Relaxed structures from a DFT study of interstitial C at the coincidence interface of Si-terminated NiSi2(111) with O-terminated α-quartz SiO2(0001)

They can include metastable forms and reference structures, such as a clean host or a free molecule. Learned potentials proposed many of the starting structures, and made any amorphous part.

A periodic cell (CNi37O48Si94), relaxed in r2SCAN with the first 33 atoms held:
180
Lattice="9.52 3.2978 0 -7.616 6.5957 0 -0.1953 -0.3357 27.5296" pbc="T T T"
Si -4.753 6.442 22.61
Si -0.022 7.899 22.603
Si -1.244 3.285 22.786
Si 3.394 4.51 22.949
O 3.27 1.289 23.214
O 0.032 6.485 23.381
O -1.68 4.636 23.582
O -0.311 2.35 23.738
O 7.643 2.522 23.679
O -5.038 5.407 23.823
O 2.839 5.8 23.769
O 3.867 3.497 24.172
Si -0.934 5.776 24.534
Si 3.783 1.877 24.675
Si 0.15 2.378 25.323
Si 2.154 5.787 25.291
Si 0.15 8.963 25.319
Si -5.512 5.615 25.396
Si 5.957 5.669 25.535
Ni -1.815 7.686 25.906
Ni 2.075 1.288 26.141
Ni 4.016 4.518 26.146
Ni 0.282 4.607 26.116
Ni 2.062 7.893 26.2
Ni -1.741 1.216 26.251
Ni -3.65 4.499 26.314
Si 5.871 3.309 26.742
Si 0.188 0.184 26.756
Si 2.116 3.443 26.841
Si -1.652 3.479 26.819
Si -3.659 6.703 26.821
Si 3.953 6.721 26.774
Si 0.157 6.785 26.802
Si -1.546 8.096 0.722
Si 0.424 4.845 0.844
Si 4.199 4.778 0.842
Si -1.505 1.53 0.924
Si 2.3 1.549 0.855
Si 2.295 8.138 0.892
Si -3.367 4.847 0.96
Ni 6.107 3.681 1.635
Ni 4.22 6.985 1.635
Ni 0.404 0.438 1.702
Ni -1.463 3.722 1.714
Ni 2.305 3.729 1.718
Ni -3.418 7.033 1.7
Ni 0.374 7.04 1.671
Si 0.419 2.616 2.447
Si 4.204 2.614 2.411
Si -5.319 5.901 2.402
Si -1.5 5.931 2.419
Si 2.289 5.931 2.395
Si 6.13 5.895 2.395
Si 0.398 9.219 2.405
Si 0.397 0.393 4.005
Si -1.481 3.692 4.009
Si 2.311 3.684 4.003
Si 6.103 3.683 3.953
Si -3.408 6.969 3.986
Si 0.401 7 3.971
Si 4.212 6.973 3.958
Ni 4.212 2.561 4.734
Ni -5.314 5.85 4.744
Ni 2.303 5.901 4.736
Ni 6.121 5.881 4.734
Ni 0.386 9.194 4.742
Ni 0.415 2.583 4.789
Ni -1.489 5.886 4.752
Si 4.208 4.773 5.449
Si 2.314 1.433 5.522
Si -1.517 1.493 5.534
Si -3.397 4.773 5.518
Si 0.432 4.796 5.531
Si -1.501 8.07 5.519
Si 2.293 8.08 5.516
Si 0.414 2.535 7.104
Si 4.204 2.455 7.055
Si -1.45 5.857 7.082
Si 0.372 9.164 7.077
Si -5.31 5.704 7.168
Si 2.416 5.905 7.151
Si 6.022 5.897 7.153
Ni 4.212 4.591 7.678
Ni 2.301 1.375 7.807
Ni -1.509 1.458 7.82
Ni -3.298 4.798 7.796
Ni 0.455 4.759 7.819
Ni -1.503 8.022 7.829
Ni 2.203 8.089 7.791
Si -1.477 3.646 8.546
Si 2.325 3.593 8.535
Si 0.401 0.317 8.623
Si 6.107 3.632 8.556
Si -3.394 6.918 8.636
Si 0.409 6.957 8.622
Ni 4.211 6.902 8.684
Si 4.169 4.821 9.948
Si -1.444 1.336 10.163
Si 2.349 1.388 10.169
Si -3.572 4.595 10.16
Si 0.382 4.764 10.16
Si 2.525 7.934 10.164
Si -1.492 8.016 10.224
Ni -1.492 3.596 10.777
Ni 6.077 3.627 10.79
Ni 2.289 3.657 10.776
Ni 0.508 0.255 10.892
Ni -3.395 6.817 10.914
Ni 0.451 7.03 10.877
Ni 4.246 6.754 11.197
Si 4.173 2.421 11.544
Si 0.472 2.494 11.586
Si -1.42 5.837 11.637
Si 6.256 5.745 11.694
Si 2.117 5.806 11.711
Si 0.409 9.249 11.811
Si -5.229 5.729 11.926
Ni 4.348 4.532 12.358
C 3.363 6.044 12.944
Si -1.313 3.015 13.046
Si 7.98 4.092 13.815
Si 4.089 7.414 13.827
Si 3.771 3.044 13.877
Si -1.01 5.2 13.886
O 2.322 3.15 14.622
O 0.473 5.115 14.595
O -0.25 0.407 14.743
O 4.628 1.942 14.703
O -4.117 3.549 14.651
O 6.703 4.377 14.832
O -1.954 6.072 14.866
O 3.049 8.027 14.906
Si 1.312 4.064 15.519
Si 6.011 5.658 15.585
Si -2.704 7.26 15.66
Si 2.08 9.046 15.666
O 0.704 8.308 16.081
O -4.096 6.644 16.188
O 0.271 3.089 16.299
O -2.379 3.113 16.465
O 4.846 4.965 16.464
O 2.211 4.893 16.578
O -1.774 7.782 16.869
O -6.621 6.253 16.96
Si -1.005 3.202 17.309
Si 3.579 4.737 17.438
Si -5.068 6.262 17.42
Si -0.284 8.187 17.35
O -4.629 4.819 18.032
O 3.631 3.253 18.085
O -0.876 4.626 18.05
O 7.279 2.983 18.157
O 0.288 7.012 18.292
O -1.038 2.023 18.397
O 2.651 0.802 18.535
O 3.616 5.843 18.6
Si -0.371 5.768 19.076
Si 3.082 2.198 19.188
Si 7.83 4.084 19.202
Si 4.237 7.202 19.209
O -1.7 6.295 19.821
O 3.044 8.065 19.831
O 1.752 2.796 19.879
O -0.517 0.216 20.133
O 6.561 4.518 20.108
O 0.797 5.233 20.063
O 4.264 1.829 20.225
O -4.202 3.497 20.343
Si 1.092 3.867 20.888
Si -2.504 7.205 20.878
Si 2.283 9.01 20.878
Si 5.849 5.504 21.173
O -0.371 3.453 21.433
O -3.496 6.145 21.626
O 1.289 8.033 21.69
O -6.137 6.496 21.767
O -1.42 7.969 21.804
O 4.596 4.803 21.924
O 2.122 3.99 22.115
O -2.629 2.601 22.332

A periodic cell (CNi37O48Si94), relaxed in r2SCAN with the first 33 atoms held:
180
Lattice="9.52 3.2978 0 -7.616 6.5957 0 -0.1953 -0.3357 27.5296" pbc="T T T"
Si -4.753 6.442 22.61
Si -0.022 7.899 22.603
Si -1.244 3.285 22.786
Si 3.394 4.51 22.949
O 3.27 1.289 23.214
O 0.032 6.485 23.381
O -1.68 4.636 23.582
O -0.311 2.35 23.738
O 7.643 2.522 23.679
O -5.038 5.407 23.823
O 2.839 5.8 23.769
O 3.867 3.497 24.172
Si -0.934 5.776 24.534
Si 3.783 1.877 24.675
Si 0.15 2.378 25.323
Si 2.154 5.787 25.291
Si 0.15 8.963 25.319
Si -5.512 5.615 25.396
Si 5.957 5.669 25.535
Ni -1.815 7.686 25.906
Ni 2.075 1.288 26.141
Ni 4.016 4.518 26.146
Ni 0.282 4.607 26.116
Ni 2.062 7.893 26.2
Ni -1.741 1.216 26.251
Ni -3.65 4.499 26.314
Si 5.871 3.309 26.742
Si 0.188 0.184 26.756
Si 2.116 3.443 26.841
Si -1.652 3.479 26.819
Si -3.659 6.703 26.821
Si 3.953 6.721 26.774
Si 0.157 6.785 26.802
Si -1.503 8.109 0.726
Si 4.247 4.789 0.842
Si 0.467 4.853 0.847
Si -1.456 1.543 0.924
Si 2.349 1.561 0.858
Si 2.342 8.143 0.894
Si -3.316 4.865 0.962
Ni 6.161 3.699 1.641
Ni 4.274 7 1.633
Ni 0.458 0.446 1.686
Ni -1.413 3.733 1.713
Ni 2.361 3.743 1.716
Ni 0.43 7.047 1.673
Ni -3.359 7.055 1.703
Si 0.478 2.627 2.431
Si 4.263 2.635 2.417
Si -5.257 5.918 2.395
Si -1.442 5.943 2.419
Si 2.352 5.944 2.395
Si 6.184 5.913 2.403
Si 0.457 9.231 2.397
Si 0.498 0.406 3.992
Si -1.393 3.71 4.008
Si 2.404 3.708 4.002
Si 6.195 3.714 3.96
Si -3.31 7.004 3.99
Si 0.499 7.019 3.973
Si 4.306 6.997 3.961
Ni 4.306 2.602 4.747
Ni -5.203 5.88 4.734
Ni -1.392 5.907 4.747
Ni 2.406 5.919 4.74
Ni 0.491 9.216 4.728
Ni 0.513 2.589 4.76
Ni 6.208 5.914 4.751
Si -1.418 1.519 5.518
Si 2.419 1.461 5.524
Si -3.295 4.805 5.543
Si 0.534 4.801 5.506
Si 4.311 4.805 5.502
Si -1.398 8.103 5.499
Si 2.412 8.107 5.502
Si 0.56 2.55 7.077
Si 4.336 2.526 7.068
Si -1.312 5.891 7.063
Si 0.529 9.208 7.059
Si -5.155 5.755 7.16
Si 2.558 5.926 7.152
Si 6.156 5.958 7.173
Ni 2.448 1.412 7.806
Ni -1.379 1.507 7.795
Ni 0.602 4.744 7.782
Ni 4.361 4.657 7.764
Ni -3.151 4.863 7.839
Ni -1.35 8.08 7.792
Ni 2.377 8.125 7.771
Si -1.329 3.681 8.548
Si 0.568 6.945 8.516
Si 0.546 0.373 8.594
Si 2.484 3.613 8.601
Si 6.264 3.683 8.604
Si -3.246 7.003 8.661
Ni 4.383 6.937 8.822
Si -1.28 1.431 10.113
Si 0.561 4.742 10.122
Si 4.332 4.903 10.08
Si 2.684 7.953 10.116
Si -1.282 8.076 10.082
Si 2.555 1.477 10.215
Si -3.327 4.72 10.195
Ni 0.636 6.948 10.747
Ni -1.324 3.618 10.789
Ni 2.427 3.698 10.835
Ni 0.609 0.31 10.853
Ni 6.289 3.766 10.876
Ni -3.135 7.004 10.971
Ni 4.425 7.014 11.413
Si 0.639 9.053 11.514
Si 0.596 2.529 11.623
Si -1.228 5.849 11.58
Si -3.16 2.602 11.702
Si 2.36 5.819 11.652
Si -5.11 5.954 11.718
Si 5.178 2.327 12.232
Ni 4.225 4.695 12.496
C 6.937 2.925 12.711
Si -1.251 2.926 13.142
Si 4.136 6.707 13.628
Si -1.004 5.216 13.84
Si 7.769 4.007 13.959
Si 3.757 3.188 14.067
O 2.917 7.556 14.352
O 9.102 3.234 14.534
O 2.21 3.171 14.6
O -2.006 6.23 14.627
O 0.424 5.182 14.666
O -4.193 3.4 14.766
O 4.456 2.066 15.039
O 6.781 4.393 15.195
Si 2.423 8.77 15.329
Si 1.227 4.063 15.541
Si -2.383 7.39 15.694
Si 5.976 5.647 15.822
O -5.786 6.187 15.968
O 0.154 3.06 16.249
O -1.05 7.96 16.372
O 2.143 4.835 16.631
O 1.556 8.191 16.56
O -2.493 3.225 16.676
O 4.794 4.936 16.651
O -3.314 6.669 16.785
Si -4.794 6.238 17.251
Si -1.029 3.285 17.355
Si 0.168 8.253 17.378
Si 3.476 4.705 17.55
O -0.77 4.759 17.937
O -4.709 4.79 17.986
O 7.534 3.092 18.08
O 3.523 3.221 18.181
O 2.344 0.796 18.283
O -0.985 2.179 18.52
O 0.271 7.126 18.515
O 3.48 5.858 18.666
Si 2.975 2.025 19.132
Si -0.288 5.75 19.116
Si 7.873 4.179 19.227
Si 4.151 7.229 19.198
O 2.988 8.156 19.785
O 4.236 1.513 20.011
O 1.742 2.581 20.006
O 6.516 4.56 20.035
O 0.917 5.091 19.973
O -1.606 6.067 19.978
O -0.557 0.308 20.251
O -4.281 3.522 20.333
Si 1.121 3.772 20.896
Si -2.471 7.08 20.877
Si 2.26 9.052 20.896
Si 5.822 5.531 21.141
O -0.361 3.468 21.445
O -3.479 6.086 21.682
O 1.293 8.035 21.693
O -6.128 6.503 21.768
O -1.424 7.957 21.766
O 4.597 4.804 21.919
O 2.135 3.962 22.124
O -2.627 2.62 22.281

A periodic cell (CNi37O48Si94), relaxed in r2SCAN with the first 33 atoms held:
180
Lattice="9.52 3.2978 0 -7.616 6.5957 0 -0.1953 -0.3357 27.5296" pbc="T T T"
Si -4.753 6.442 22.61
Si -0.022 7.899 22.603
Si -1.244 3.285 22.786
Si 3.394 4.51 22.949
O 3.27 1.289 23.214
O 0.032 6.485 23.381
O -1.68 4.636 23.582
O -0.311 2.35 23.738
O 7.643 2.522 23.679
O -5.038 5.407 23.823
O 2.839 5.8 23.769
O 3.867 3.497 24.172
Si -0.934 5.776 24.534
Si 3.783 1.877 24.675
Si 0.15 2.378 25.323
Si 2.154 5.787 25.291
Si 0.15 8.963 25.319
Si -5.512 5.615 25.396
Si 5.957 5.669 25.535
Ni -1.815 7.686 25.906
Ni 2.075 1.288 26.141
Ni 4.016 4.518 26.146
Ni 0.282 4.607 26.116
Ni 2.062 7.893 26.2
Ni -1.741 1.216 26.251
Ni -3.65 4.499 26.314
Si 5.871 3.309 26.742
Si 0.188 0.184 26.756
Si 2.116 3.443 26.841
Si -1.652 3.479 26.819
Si -3.659 6.703 26.821
Si 3.953 6.721 26.774
Si 0.157 6.785 26.802
Si -1.532 8.108 0.722
Si 4.218 4.789 0.842
Si 0.444 4.856 0.847
Si -1.487 1.548 0.924
Si 2.319 1.563 0.859
Si 2.311 8.152 0.896
Si -3.348 4.868 0.962
Ni 6.128 3.696 1.631
Ni 4.239 7.003 1.631
Ni 0.421 0.457 1.7
Ni -1.442 3.741 1.713
Ni 2.332 3.743 1.724
Ni -3.396 7.055 1.708
Ni 0.393 7.054 1.673
Si 0.443 2.638 2.446
Si 4.233 2.634 2.429
Si -5.297 5.921 2.397
Si -1.479 5.948 2.426
Si 2.311 5.948 2.394
Si 6.151 5.912 2.388
Si 0.418 9.236 2.405
Si 6.141 3.711 3.95
Si 0.432 0.423 4.009
Si -1.445 3.723 4.009
Si 2.354 3.711 4.011
Si -3.371 7.003 3.997
Si 0.433 7.028 3.977
Si 4.243 7.002 3.956
Ni -5.28 5.88 4.734
Ni 2.337 5.929 4.733
Ni 6.155 5.911 4.718
Ni 0.424 9.224 4.743
Ni 0.456 2.618 4.787
Ni 4.264 2.597 4.762
Ni -1.455 5.914 4.762
Si -1.48 1.529 5.522
Si 2.358 1.464 5.52
Si -3.366 4.801 5.517
Si 0.469 4.83 5.543
Si 4.247 4.816 5.464
Si -1.448 8.096 5.548
Si 2.334 8.109 5.519
Si 4.278 2.518 7.084
Si 0.468 2.585 7.104
Si -1.401 5.896 7.098
Si 6.09 5.936 7.13
Si 2.442 5.952 7.146
Si 0.426 9.205 7.083
Si -5.26 5.758 7.163
Ni 4.263 4.682 7.698
Ni 2.363 1.422 7.793
Ni -1.462 1.511 7.803
Ni -3.267 4.827 7.79
Ni 0.506 4.807 7.843
Ni 2.267 8.135 7.788
Ni -1.416 8.055 7.876
Si 2.385 3.639 8.548
Si -1.426 3.696 8.55
Si 0.443 0.376 8.596
Si 6.154 3.685 8.562
Si -3.331 6.96 8.627
Si 0.507 6.99 8.699
Ni 4.249 6.982 8.842
Si 4.189 4.968 9.954
Si -1.417 1.407 10.143
Si 2.417 1.441 10.139
Si -3.484 4.637 10.157
Si 0.482 4.805 10.211
Si 2.53 7.976 10.18
Si -1.375 8.053 10.275
Ni -1.439 3.642 10.777
Ni 2.342 3.651 10.79
Ni 6.147 3.678 10.792
Ni 0.529 0.34 10.855
Ni -3.317 6.873 10.905
Ni 0.584 7.009 10.992
Ni 4.258 6.95 11.467
Si 4.251 2.417 11.607
Si 0.482 2.548 11.593
Si -1.352 5.862 11.627
Si 6.269 5.824 11.718
Si -5.241 5.88 11.695
Si 8.079 2.697 11.784
Si 2.269 5.69 12.006
Ni 4.336 4.543 12.138
Si -1.35 3.062 13.073
C 3.16 5.186 13.636
Si 8.047 4.09 13.798
Si 3.985 6.799 13.797
Si 3.4 3.342 13.927
Si -1.113 5.308 13.904
O 1.905 2.966 14.51
O 3.037 7.912 14.533
O -2.063 6.406 14.627
O -0.173 0.327 14.668
O 4.357 2.273 14.75
O -4.166 3.346 14.699
O 6.773 4.28 14.839
O 0.244 5.138 14.811
Si 1.12 3.965 15.546
Si 2.166 8.887 15.474
Si 6.002 5.481 15.636
Si -2.782 7.528 15.557
O 0.792 8.191 15.973
O -4.031 6.745 16.207
O 0.131 2.984 16.375
O 4.826 4.731 16.444
O -2.492 2.987 16.582
O 2.166 4.692 16.551
O -1.741 7.985 16.697
O -6.494 6.007 16.767
Si -0.234 8.22 17.223
Si -1.114 3.178 17.396
Si 3.539 4.628 17.413
Si -5.017 6.229 17.37
O 7.411 3.037 18.009
O -0.972 4.664 17.997
O -4.535 4.831 18.054
O 3.597 3.205 18.17
O 0.207 7.032 18.223
O 3.604 5.86 18.441
O 2.502 0.775 18.49
O -1.105 2.107 18.588
Si -0.401 5.773 19.024
Si 3.004 2.118 19.21
Si 7.872 4.019 19.207
Si 4.309 7.131 19.15
O -1.688 6.272 19.848
O 1.697 2.727 19.926
O 3.152 7.935 19.912
O -0.414 0.102 20.013
O 0.802 5.199 19.954
O 4.195 1.72 20.224
O -4.096 3.31 20.199
O 6.615 4.284 20.203
Si 1.081 3.879 20.865
Si -2.507 7.164 20.9
Si 2.338 8.936 20.861
Si 5.899 5.386 21.156
O -0.375 3.512 21.446
O -3.481 6.098 21.663
O 1.286 8.025 21.682
O -6.127 6.48 21.755
O -1.431 7.962 21.812
O 4.614 4.781 21.937
O 2.128 4.036 22.077
O -2.605 2.571 22.308

A slab (CNi37O48Si94), relaxed in r2SCAN with the first 33 atoms held:
180
Lattice="9.52 3.2978 0 -7.616 6.5957 0 0 0 39.83" pbc="T T F"
Si -4.753 6.442 14.971
Si -0.022 7.899 14.964
Si -1.244 3.285 15.147
Si 3.394 4.51 15.31
O 3.27 1.289 15.575
O 0.032 6.485 15.743
O -1.68 4.636 15.944
O 0.027 9.118 16.041
O -0.311 2.35 16.1
O 2.839 5.8 16.13
O -5.038 5.407 16.185
O 3.867 3.497 16.533
Si -0.934 5.776 16.896
Si 3.783 1.877 17.036
Si 0.15 2.378 17.685
Si 2.154 5.787 17.652
Si 0.15 8.963 17.681
Si -5.512 5.615 17.757
Si 5.957 5.669 17.897
Ni -1.815 7.686 18.267
Ni 2.075 1.288 18.502
Ni 4.016 4.518 18.508
Ni 0.282 4.607 18.478
Ni 7.779 4.514 18.612
Ni 2.062 7.893 18.561
Ni -3.65 4.499 18.675
Si 0.188 0.184 19.118
Si 5.871 3.309 19.104
Si 3.953 6.721 19.136
Si 2.116 3.443 19.202
Si -1.652 3.479 19.181
Si -3.659 6.703 19.183
Si 0.157 6.785 19.164
O 6.503 5.016 6.496
O -1.648 6.482 6.518
O 3.006 8.058 6.521
O 1.89 3.212 6.595
O 7.276 3.982 7.467
O 2.562 2.165 7.623
O 3.392 6.955 7.633
O -1.042 5.512 7.655
Si 6.289 5.112 8.095
Si -2.114 6.669 8.056
Si 2.562 8.289 8.059
Si 1.569 3.328 8.176
O -3.587 6.29 8.528
O 1.036 8.231 8.507
O 0.147 2.9 8.769
O 4.925 4.63 8.771
O -2.538 3.003 8.946
O -6.2 6.042 9.007
O -1.562 7.873 8.976
O 2.242 4.489 9.078
Si -4.742 6.312 9.649
Si -0.116 8.204 9.63
Si -1.123 3.186 9.724
Si 3.684 4.716 9.794
O -0.956 4.675 10.324
O 2.787 1.162 10.361
O 7.375 3.029 10.394
O 3.727 6.165 10.501
O -4.407 5.14 10.722
O 0.259 7.031 10.682
O -1.153 2.127 10.945
O 3.832 3.553 10.914
Si -0.328 5.71 11.4
Si 3.158 2.216 11.524
Si 4.384 7.233 11.521
Si 7.896 4.017 11.571
O 1.778 2.596 12.294
O 9.183 3.378 12.286
O 0.893 5.066 12.253
O -1.574 6.135 12.325
O 3.166 7.85 12.359
O 4.245 1.552 12.501
O 5.447 6.528 12.512
O 6.694 4.237 12.643
Si 1.128 3.768 13.206
Si 2.352 8.927 13.215
Si -2.462 7.07 13.276
Si 5.917 5.356 13.523
O -0.341 3.457 13.808
O 1.264 8.058 14.029
O -3.472 6.053 14.056
O -6.124 6.486 14.112
O -1.445 7.942 14.192
O 4.626 4.772 14.31
O 2.151 3.993 14.433
O -2.618 2.596 14.68
Si -1.748 7.788 20.622
Si 0.223 4.539 20.741
Si 4.001 4.477 20.738
Si 2.104 1.243 20.752
Si 7.816 4.529 20.819
Si 2.091 7.834 20.788
Si -3.574 4.547 20.857
Ni 5.904 3.388 21.528
Ni 4.009 6.693 21.533
Ni 0.204 0.142 21.591
Ni -1.672 3.426 21.601
Ni 2.105 3.435 21.604
Ni -3.62 6.735 21.602
Ni 0.17 6.742 21.563
Si 0.215 2.33 22.326
Si 4 2.324 22.298
Si -5.52 5.61 22.306
Si -1.702 5.635 22.313
Si 2.082 5.637 22.288
Si 5.92 5.609 22.285
Si 0.195 8.93 22.288
Si 5.891 3.427 23.848
Si 0.199 0.137 23.902
Si -1.696 3.431 23.898
Si 2.108 3.428 23.893
Si -3.61 6.701 23.894
Si 0.193 6.743 23.87
Si 3.994 6.715 23.865
Ni 4.004 2.303 24.622
Ni -1.688 5.621 24.645
Ni 2.084 5.64 24.633
Ni 5.896 5.632 24.625
Ni 0.182 8.953 24.619
Ni 0.209 2.342 24.66
Ni -5.514 5.595 24.665
Si 2.097 1.197 25.41
Si -3.596 4.523 25.438
Si 3.988 4.522 25.36
Si 7.794 4.56 25.404
Si -1.703 7.822 25.393
Si 2.078 7.827 25.41
Si 0.222 4.54 25.46
Si 3.978 2.251 26.944
Si 0.195 2.345 26.983
Si -1.647 5.637 26.976
Si 0.161 8.972 26.951
Si -5.517 5.471 27.09
Si 2.176 5.678 27.06
Si 5.785 5.698 27.051
Ni 3.969 4.382 27.604
Ni 2.061 1.181 27.692
Ni -3.478 4.594 27.729
Ni 7.787 4.594 27.682
Ni -1.7 7.826 27.682
Ni 1.964 7.867 27.682
Ni 0.231 4.535 27.78
Si 5.898 3.437 28.427
Si 0.147 0.123 28.467
Si 2.099 3.392 28.54
Si -3.616 6.76 28.504
Si -1.676 3.443 28.584
Si 0.163 6.734 28.559
Ni 3.993 6.7 28.589
Si 3.998 4.625 29.868
Si 2.07 1.217 30.007
Si -3.755 4.472 30.038
Si 7.882 4.512 30.005
Si 2.248 7.71 30.007
Si -1.735 7.884 30.061
Si 0.165 4.538 30.162
Ni 5.977 3.516 30.629
Ni -7.397 6.618 30.737
Ni 2.103 3.485 30.82
Ni -3.643 6.752 30.774
Ni 0.162 6.771 30.82
Ni -1.698 3.364 30.927
Ni 3.977 6.588 31.1
Si -5.505 5.621 31.624
Si -1.743 5.69 31.563
Si 0.151 8.946 31.554
Si 5.944 5.608 31.676
Si 1.95 5.705 31.668
Si 0.09 1.893 31.96
Si 3.416 1.991 32.061
Ni 4.202 4.149 32.151
C 1.676 2.48 32.624
Si 6.253 3.529 33.096
Si -2.679 4.231 33.148
Si 2.284 4.061 33.32
Si 4.415 7.279 33.335
Si -1.761 2.142 33.365

A slab (CNi37O48Si94), relaxed in r2SCAN with the first 33 atoms held:
180
Lattice="9.52 3.2978 0 -7.616 6.5957 0 0 0 39.83" pbc="T T F"
Si -4.753 6.442 14.971
Si -0.022 7.899 14.964
Si -1.244 3.285 15.147
Si 3.394 4.51 15.31
O 3.27 1.289 15.575
O 0.032 6.485 15.743
O -1.68 4.636 15.944
O 0.027 9.118 16.041
O -0.311 2.35 16.1
O 2.839 5.8 16.13
O -5.038 5.407 16.185
O 3.867 3.497 16.533
Si -0.934 5.776 16.896
Si 3.783 1.877 17.036
Si 0.15 2.378 17.685
Si 2.154 5.787 17.652
Si 0.15 8.963 17.681
Si -5.512 5.615 17.757
Si 5.957 5.669 17.897
Ni -1.815 7.686 18.267
Ni 2.075 1.288 18.502
Ni 4.016 4.518 18.508
Ni 0.282 4.607 18.478
Ni 7.779 4.514 18.612
Ni 2.062 7.893 18.561
Ni -3.65 4.499 18.675
Si 0.188 0.184 19.118
Si 5.871 3.309 19.104
Si 3.953 6.721 19.136
Si 2.116 3.443 19.202
Si -1.652 3.479 19.181
Si -3.659 6.703 19.183
Si 0.157 6.785 19.164
O 6.503 5.007 6.498
O -1.653 6.472 6.519
O 3 8.055 6.52
O 1.88 3.207 6.592
O 7.272 3.973 7.472
O 2.554 2.16 7.62
O 3.387 6.95 7.631
O -1.048 5.502 7.657
Si 6.284 5.104 8.096
Si -2.119 6.661 8.057
Si 2.556 8.283 8.059
Si 1.562 3.323 8.174
O -3.592 6.282 8.53
O 1.031 8.224 8.508
O 0.142 2.893 8.77
O 4.916 4.627 8.767
O -2.544 2.994 8.949
O -6.206 6.035 9.009
O -1.568 7.866 8.975
O 2.235 4.484 9.075
Si -0.122 8.196 9.63
Si -1.129 3.177 9.726
Si -4.748 6.306 9.65
Si 3.677 4.712 9.792
O -0.963 4.666 10.328
O 2.781 1.156 10.36
O 7.368 3.02 10.398
O 3.72 6.162 10.498
O -4.413 5.135 10.725
O 0.254 7.021 10.68
O -1.155 2.116 10.946
O 3.825 3.549 10.912
Si -0.328 5.7 11.401
Si 3.157 2.209 11.523
Si 4.385 7.222 11.521
Si 7.899 4.004 11.572
O 0.897 5.055 12.246
O 1.783 2.585 12.302
O 9.194 3.361 12.271
O -1.568 6.125 12.334
O 3.176 7.831 12.378
O 4.254 1.545 12.49
O 5.456 6.508 12.497
O 6.707 4.222 12.655
Si 1.13 3.762 13.206
Si 2.357 8.92 13.215
Si -2.459 7.066 13.275
Si 5.922 5.346 13.523
O -0.339 3.455 13.808
O 1.263 8.058 14.029
O -3.473 6.053 14.056
O -6.124 6.485 14.112
O -1.445 7.941 14.192
O 4.628 4.77 14.311
O 2.152 3.994 14.433
O -2.619 2.598 14.679
Si -1.746 7.788 20.62
Si 0.229 4.542 20.741
Si 4.002 4.477 20.739
Si 2.104 1.248 20.753
Si 7.817 4.535 20.818
Si 2.094 7.838 20.788
Si -3.569 4.553 20.856
Ni 5.908 3.388 21.522
Ni 4.015 6.695 21.528
Ni 0.202 0.146 21.591
Ni -1.666 3.433 21.598
Ni 2.108 3.436 21.619
Ni -3.621 6.74 21.601
Ni 0.175 6.746 21.563
Si 0.214 2.331 22.332
Si 4.007 2.326 22.307
Si -5.522 5.614 22.301
Si -1.7 5.642 22.309
Si 2.087 5.643 22.288
Si 5.926 5.61 22.276
Si 0.196 8.931 22.296
Si 5.898 3.428 23.843
Si 0.195 0.138 23.904
Si -1.688 3.441 23.893
Si 2.112 3.423 23.908
Si -3.613 6.708 23.892
Si 0.2 6.748 23.87
Si 4 6.716 23.857
Ni 4.019 2.304 24.638
Ni -1.687 5.636 24.638
Ni 2.094 5.643 24.637
Ni 5.908 5.635 24.606
Ni 0.181 8.951 24.633
Ni 0.202 2.337 24.671
Ni -5.523 5.595 24.656
Si 4.005 4.528 25.35
Si 2.103 1.196 25.405
Si -3.595 4.528 25.41
Si 0.221 4.545 25.441
Si 7.786 4.557 25.424
Si -1.693 7.821 25.426
Si 2.078 7.829 25.422
Si 0.197 2.333 26.992
Si 4.008 2.256 26.959
Si -1.636 5.65 26.968
Si 5.814 5.696 27.025
Si 0.167 8.971 26.968
Si -5.52 5.478 27.08
Si 2.193 5.688 27.054
Ni 4.01 4.402 27.59
Ni 2.084 1.182 27.682
Ni 0.235 4.542 27.744
Ni -3.477 4.591 27.687
Ni 7.781 4.582 27.721
Ni -1.672 7.816 27.746
Ni 1.97 7.874 27.701
Si 0.173 0.126 28.476
Si 2.118 3.411 28.472
Si 5.892 3.431 28.477
Si -1.672 3.453 28.548
Si -3.608 6.743 28.482
Si 0.206 6.714 28.615
Ni 3.994 6.718 28.621
Si 3.962 4.701 29.843
Si 2.118 1.258 30.009
Si -3.69 4.501 29.991
Si 7.816 4.481 30.036
Si 2.237 7.718 30.046
Si 0.189 4.538 30.117
Si -1.665 7.816 30.118
Ni 0.215 0.12 30.738
Ni 5.848 3.407 30.727
Ni 2.104 3.485 30.721
Ni -3.614 6.724 30.748
Ni -1.695 3.396 30.87
Ni 0.244 6.699 30.947
Ni 4.106 6.723 31.098
Si 3.888 2.216 31.636
Si 6.047 5.53 31.586
Si -5.537 5.743 31.567
Si -1.737 5.663 31.58
Si 0.209 8.946 31.628
Si 0.3 2.224 31.697
Ni 4.1 4.443 32.156
Si 1.782 5.5 32.284
C 3.409 6.121 32.843
Si -2.657 4.174 33.144
Si -1.568 2.176 33.225
Si 2.074 3.247 33.158
Si 6.343 3.591 33.169
Si 4.4 7.581 33.333
